First-principles data

r2SCAN+rVV10 run on Ba2Mg2P3 [No. 12] finished: density = 3.74 g/cm³, energy above competing phases = 11 meV/atom, cohesive energy = 3.83 eV/atom
r²SCAN run on Fe5Ir7 [No. 65] finished: density = 16.78 g/cm³, energy above competing phases = 112 meV/atom, cohesive energy = 6.16 eV/atom, states at Fermi level = 0.71 per eV per atom
r2SCAN+D4 run on fcc copper finished: density = 9.35 g/cm³, energy above competing phases = 0 meV/atom, states at Fermi level = 0.28 per eV per atom; vs expt.: density 8.9 g/cm³ (fcc)
r2SCAN+rVV10 run on Y3AlSe6 [No. 36] finished: density = 4.95 g/cm³, energy above competing phases = 2 meV/atom, cohesive energy = 5.19 eV/atom
r²SCAN run on Ca2Nb8O11 [No. 139] finished: density = 6.10 g/cm³, energy above competing phases = 126 meV/atom, cohesive energy = 6.60 eV/atom, states at Fermi level = 0.36 per eV per atom
r²SCAN run on SrCo4O8 [R-3m] finished: density = 4.75 g/cm³, energy above competing phases = 8 meV/atom, cohesive energy = 4.93 eV/atom
r²SCAN run on Ta2NbC3 [No. 164] finished: density = 12.17 g/cm³, energy above competing phases = 12 meV/atom, cohesive energy = 8.21 eV/atom, states at Fermi level = 0.30 per eV per atom
r2SCAN+rVV10 run on Cr5Se8 [No. 12] finished: density = 5.67 g/cm³, energy above competing phases = 21 meV/atom, cohesive energy = 3.89 eV/atom, states at Fermi level = 0.30 per eV per atom
r²SCAN run on Sr2PO3N [No. 62] finished: density = 4.57 g/cm³, energy above competing phases = -46 meV/atom, cohesive energy = 5.53 eV/atom
r²SCAN run on Sc4Hf12N15F [No. 229], spin polarisation off finished: density = 11.37 g/cm³, cohesive energy = 7.13 eV/atom, states at Fermi level = 0.265 per eV per atom
r²SCAN run on Ca2Si5N8 [No. 9] finished: density = 3.07 g/cm³, energy above competing phases = -38 meV/atom, cohesive energy = 5.80 eV/atom
r²SCAN run on BaTh31 [No. 221] finished: density = 11.73 g/cm³, energy above competing phases = 47 meV/atom, cohesive energy = 5.76 eV/atom, states at Fermi level = 1.17 per eV per atom
r²SCAN run on MgHf3N4 [Cmmm] finished: density = 11.29 g/cm³, energy above competing phases = 32 meV/atom, cohesive energy = 6.79 eV/atom, states at Fermi level = 0.20 per eV per atom
r²SCAN run on Cu3Be [No. 123] finished: density = 7.90 g/cm³, energy above competing phases = 11 meV/atom, cohesive energy = 3.92 eV/atom, states at Fermi level = 0.27 per eV per atom
r2SCANh run on Ca8TiGe7O24 [No. 2], spin polarisation off finished: density = 5.05 g/cm³
r²SCAN run on Hf4GaC2 [Cmcm] finished: density = 12.19 g/cm³, energy above competing phases = 35 meV/atom, cohesive energy = 7.05 eV/atom, states at Fermi level = 0.41 per eV per atom